compound	symmetry	theory	theoretical E$_{g}$^dir (with SOC) [eV]
monoclinic CuScSnS$_{3}$	No. 11	r2SCAN	1.42